{"formula": "Mg at the Σ3 symmetric tilt boundary with (112) boundary plane and [11̄0] tilt axis in fcc Rh", "case": "solute at the Rh site with the most free volume, 1 atom per 0.71 nm²", "xc": "DFT-r2SCAN", "remark": "this method missed its lab check", "segregation energy from a substitutional site in bulk Rh (negative if bound) [eV]": -0.17}